DFT results

At the r²SCAN+rVV10 level, Ge1 Hg2 O5 Sn1 (P3m1, no. 156) (external pressure of 3 GPa) shows a DOS within ~0.2 eV of EF of 0.158 states/eV per atom.

According to r²SCAN+rVV10, Al1 Ga2 P1 Sb2 (P3m1, no. 156) (biaxially strained by +0.75% in the (0001) plane) has a DOS within ~0.2 eV of EF of 0.032 states/eV per atom.

At the DFT (r2SCAN) level, SrNi2Ag3 (P6/mmm) (-1% biaxial strain in the (0001) plane) (remark: doubtful) shows a DOS within ~0.2 eV of EF of 0.484 states/eV per atom.

At the DFT (PBEsol) level, a 2D slab of Ga3 Hg3 S1 Se2 Te3 (cell parameters taken from In₃Ga₃Se₂STe₃) shows a DOS within ~0.2 eV of EF of 0.771 states/eV per atom.

According to MS2, rock-salt GaP (Fm-3m) has a DOS within ~0.2 eV of EF of 0.521 states/eV per atom, an average vF of 7.937 10⁵ m/s and an energy relative to zinc blende of 420.3 meV/atom.

At the LDA (VWN) level, NiPd (R-3m) shows a DOS within ~0.2 eV of EF of 1.668 states/eV per atom, an average vF of 2.859 10⁵ m/s, a spin polarisation in the vicinity of the Fermi level of -73.19 % and a highest spin magnetic moment among all atomic sites of 0.778 μB.

At the revPBE level, Ni1 Pb2 (Pnnm, no. 58) (cell parameters taken from NiSb₂) shows a DOS within ~0.2 eV of EF of 0.560 states/eV per atom.

According to DFT (PBEsol), Pb1 Si1 (I-4m2, no. 119) has a DOS within ~0.2 eV of EF of 0.493 states/eV per atom and an average vF of 11.54 10⁵ m/s.

At the revPBE level, CuCoAl2 (P4/mmm) shows a DOS within ~0.2 eV of EF of 0.520 states/eV per atom, an average vF of 4.128 10⁵ m/s, a polycrystalline shear modulus in the Voigt-Reuss-Hill approximation of 71.72 GPa, a Hill-averaged Young's modulus of 184.4 GPa, a c11 of 204.8 GPa and a c12 of 108.7 GPa.

At the DFT (PBEsol) level, O4 Ta1 Ti1 (Cmmm, no. 65) (cell parameters taken from TiVO₄) shows a DOS within ~0.2 eV of EF of 0.511 states/eV per atom.

According to SCAN, N1 Zr1 (P6₃/mmc, no. 194) (initial space group P63/mmc) has a DOS within ~0.2 eV of EF of 0.253 states/eV per atom.

According to DFT (PBEsol), C1 Fe1 V1 (P3m1, no. 156) (external pressure of 4 GPa) has a DOS within ~0.2 eV of EF of 1.027 states/eV per atom, an average vF of 2.251 10⁵ m/s, a spin polarisation in the vicinity of the Fermi level of -1.76 % and a highest spin magnetic moment among all atomic sites of 0.679 μB.

According to DFT (PBE), WMoN2 (P63/mmc) (-0.8% biaxial strain in the (0001) plane) has a DOS within ~0.2 eV of EF of 0.354 states/eV per atom, an E_strained − E_unstrained of 3.289 meV/atom and a half-trace of the in-plane stress tensor (compression negative) of -6.074 GPa.

According to DFT (PBEsol), CoNi3Si4 (Pm) (+1.5% biaxial strain in the (010) plane) has a DOS within ~0.2 eV of EF of 0.273 states/eV per atom, an E_strained − E_unstrained of 1.219 meV/atom and a half-trace of the in-plane stress tensor (compression negative) of 1.186 GPa.

At the DFT (PBEsol) level, Ge3 Ni2 Pt2 Si1 (Pm, no. 6) (biaxially strained by +3% in the (001) plane) shows a DOS within ~0.2 eV of EF of 0.306 states/eV per atom, an E_strained − E_unstrained of 16.98 meV/atom and a half-trace of the in-plane stress tensor (compression negative) of 6.215 GPa.

According to PW91, Co1 Cu1 Ga1 Sb1 (Pmc2₁, no. 26) (biaxially strained by -1% in the (001) plane) has a DOS within ~0.2 eV of EF of 0.339 states/eV per atom.

At the DFT (PBE) level, Fe2Pt2Co3 (I4/mmm) shows a DOS within ~0.2 eV of EF of 1.072 states/eV per atom, a spin polarisation in the vicinity of the Fermi level of -68.07 % and a highest spin magnetic moment among all atomic sites of 2.763 μB.

At the PBEsol+SOC level, Al3 Pt2 (P-3m1, no. 164) (cell parameters taken from Pt₂Ga₃) shows a DOS within ~0.2 eV of EF of 0.189 states/eV per atom.

At the DFT (PBEsol) level, Ag1 Sb1 Se2 (P4/mmm, no. 123) (+1.5% uniaxial deformation along [110], cell otherwise fixed) shows a DOS within ~0.2 eV of EF of 0.276 states/eV per atom, an average vF of 4.382 10⁵ m/s, an E_strained − E_unstrained of 1.800 meV/atom and a uniaxial normal stress (compression negative) of 1.800 GPa.

At the PW91 level, Ge2 Sb1 Sc1 Te2 (P4mm, no. 99) shows a DOS within ~0.2 eV of EF of 0.485 states/eV per atom.

According to rSCAN, C1 Sc1 (Fm-3m, no. 225) (cell parameters taken from NbC) has a DOS within ~0.2 eV of EF of 0.585 states/eV per atom and an average vF of 6.587 10⁵ m/s.

At the DFT (r2SCAN) level, Ge2 Si1 Sn3 (Imm2, no. 44) ((001) biaxial strain, ε∥ = +2%, ε⊥ = 0) (remark: doubtful) shows a DOS within ~0.2 eV of EF of 0.064 states/eV per atom.

According to DFT (PBE), A15 Mo₃Ga ((001) biaxial strain, ε∥ = +2%, ε⊥ = 0) has a DOS within ~0.2 eV of EF of 0.503 states/eV per atom, an E_strained − E_unstrained of 19.06 meV/atom and a half-trace of the in-plane stress tensor (compression negative) of 9.934 GPa.

According to DFT (PBE), TiAl2 (Fm-3m) (remark: doubtful) has a DOS within ~0.2 eV of EF of 0.663 states/eV per atom.